Computed values

Calculations on trigonal CaMg₅P₄ (P-3m1) with r²SCAN yield a lattice parameter a of 4.187 Å, a c-axis length of 13.49 Å, a crystal density of 2.314 g/cm³ and a mean distance to the closest neighbouring atom of 2.618 Å.
Calculations on K2CaMgAs2 (P-4m2) with r²SCAN yield a lattice parameter a of 4.804 Å, a c-axis length of 7.763 Å, a crystal density of 2.710 g/cm³ and a mean distance to the closest neighbouring atom of 3.031 Å.